Calculated properties

Compound & Space group & System & Theory & Remark & Formation energy [eV/atom] \\
\hline
NbTaLi2O6 & C2/c, no. 15 & - & DFT-PBE & doubtful: it includes the strain energy of another functional's geometry & -2.58 \\
In3PAsSb & P3m1, no. 156 & - & DFT-PBEsol & - & -0.12 \\
ZrSr2CN4 & C2/m, no. 12 & - & PET-MAD-S 1.6 (machine-learned potential) & - & 0.15 \\
Sn4S5Se3 & Cm, no. 8 & Cm chemical order, 33% hetero-pairs & MACE-MPA-0 (machine-learned potential) & doubtful: it includes the strain energy of another functional's geometry & -0.35 \\
Na2Co2SO6 & P-1 & - & PBE+U & - & -1.52 \\
V2O2Se & I41md & - & DFT-r2SCAN & doubtful: it includes the strain energy of another functional's geometry & -1.71 \\
CuAgIrCo & P3m1, no. 156 & - & DFT-PBE & - & 0.18 \\
BiMn3Na2O8 & R-3m, no. 166 & - & PBE+U & - & -1.81 \\